r²SCAN with HSE06 band edges run on GaAl3P4 (P-43m), interstitial Ta, an ordered alloy, in the growth that favours it most, with chemical potentials relative to the elements of -1 eV for Ta (remark: a lower state may be missing; the defect may not keep this charge in a larger cell; an unsure finite-size correction; not checked against measurements) finished: formation energy (charge +4, Fermi level at VBM) = 2.51 eV
r²SCAN+rVV10 run on AlN(10-10), with one NH2 on each top Al and one H on each top N, band of the twist of NH2 bonded to Al and Hf (mixed with the bend of NH bonded to three Al; one mode per cell) at the reacting site after the step N-H* + N-Hf(NH2)3* → (N)2Hf(NH2)2* + NH3 (earlier: HfCl4 binds at N-H and loses Cl as HCl, then NH3 replaces the grafted group's Cl with NH2, releasing HCl (three times)), 0.9 nm² cell (remark: the product may have lower forms) finished: harmonic frequency = 984 cm-1, ν̃_harm with H replaced by ²H = 712 cm-1
rev-vdW-DF2 run on bare Ru(0001) surface, ordered monolayer of the thiol C6HF5S (R-SH → RS* + ½ H2, R = pentafluorophenyl), coverage 3.97 molecules nm⁻², 2 per surface cell (remark: not checked against measurements) finished: monolayer formation energy per molecule from the uncoated substrate and the vapor (negative values favorable) = -2.36 eV, SAM formation energy per area vs the unfunctionalized surface and gas-phase precursor (favorable when negative) = -9.4 eV/nm², Φ_bare = 5.34 eV
HSE06 on r²SCAN geometries run on amorphous In-Ga mixed oxide with a molar In-to-Ga ratio of 3:1, O atom (bonded to 3 In and 1 Ga; 3.54 Å from the defect) at interstitial H (charge +1; as a hydroxyl; nearest metals In at 2.6 Å, In at 2.6 Å, In at 2.6 Å, In at 2.8 Å and In at 3.2 Å) (remark: such values missed their lab check; a learned potential made the glass; includes a lasting rearrangement of the glass) finished: oxygen-17 quadrupolar coupling C_Q = 3.05 MHz
LAK on r²SCAN geometries run on amorphous In-Ga-Zn-O (In:Ga:Zn = 4:1:1), H atom (of a hydroxyl; nearest O at 0.987 and 2.39 Å; its O has In at 2.23 Å (which has 5 O), In at 2.24 Å (6 O), In at 2.27 Å (6 O); H at 1.62 Å) at two interstitial H from a split H2 (charge 0; as one H on metal and a hydroxyl; the metals nearest to either H are In at 1.8 Å, In at 2.6 Å, In at 2.6 Å, In at 2.6 Å and In at 2.7 Å) (remark: such values missed their lab check, which had only other elements; a learned potential made the glass) finished: C_Q(²H) = 0.237 MHz, η_Q = 0.05
PBEsol ΔSCF on r²SCAN+rVV10 geometries run on clean β-Ga2O3(010) slab, C atom (in C2H5; bonded to 2 H and C, and to Ga of the surface) of reacted AlEt3 (split into C4H10Al (on Ga and O) and C2H5 (on Ga)), adsorption density 0.73 nm⁻² (remark: not checked against measurements; the surface is metastable, as it has a lower form; other products may be lower) finished: ΔBE(C 1s) vs. C bonded to 2 H, C and Al in AlEt3(g) = 0.02 eV
r²SCAN+rVV10 run on metal–ferroelectric–metal stack (P4mm PbZr0.5Ti0.5O3 (001) film, IrAl (001) electrodes with Ir termination, short-circuited), 17 cation planes thick, ending in (Zr,Ti)O2, ordered alloy, CsCl-type IrAl strained to fit the film, abrupt single-domain model, at the interface that the polarization points toward (remark: not checked against measurements; the electrode is strained by up to 5.7%) finished: number of contacts per unit area between film O and electrode Ir atoms = 12.6 per nm², smallest interatomic separation between film-side O and electrode-side Ir = 2.20 Å, ⟨d⟩ of O(film)–Ir(electrode) contacts = 2.20 Å, number of contacts per unit area between film Ti and electrode Ir atoms = 12.6 per nm², smallest interatomic separation between film-side Ti and electrode-side Ir = 2.72 Å, ⟨d⟩ of Ti(film)–Ir(electrode) contacts = 2.72 Å
HSE06 on r²SCAN+rVV10 geometries run on a 6-layer stack of WS2 in AbA CaC AbA BcB AbA BcB stacking, sites lettered from the bottom, anions in capitals (remark: not checked against measurements) finished: theoretical electronic band gap = 1.64 eV